Crystal  Symmetry  Case  Functional  Remark  Ionization energy [eV]
Mn$_4$CuO$_8$ (100) surface  #12  7.6 Å film  DFT (PBEsol)  -  4.5
Sr$_2$CaO$_3$ (10$\bar{1}$0) surface  #164  9.2 Å film  optB86b-vdW  -  3.3
BaCaSn (001) surface  #62  9.6 Å film  PBEsol+D3(BJ)  -  1.5
In$_2$PbF$_4$  #139  sheet, 3 layers  HISS+SOC  -  4.9
CaYIr (110) surface  #216  16.6 Å film  vdW-DF-cx  -  2.3
BiSbSe$_3$  -  sheet  PBEsol+D3  -  5.5
(100) CoBaTe2O8 surface  C2/m, no. 12  4.2-Å-thick slab  HISS  doubtful  7.4
Cd$_3$Hg$_2$S$_4$Te (010) surface  #44  8.5 Å film  HISS  -  5.7